Calculated properties

WC predicts that an atomically thin sheet of BN (boron nitride) has an ionization potential of 5.9 eV.

DFT-PBE predicts that the (11-20) surface of Si3CGe2 [P3m1] (7.3 Å film) (remark: doubtful: it includes the strain energy of another functional's geometry) has a surface energy γ of 0.5 J m-2.

DFT (LDA) predicts that Ge4S2TeSe [Pm] has a cell volume per atom of 22 Å3/atom.

DFT-PBE gives the (100) surface of Mg3NP [Pnma] (8.9 Å film) an EA of 2.4 eV.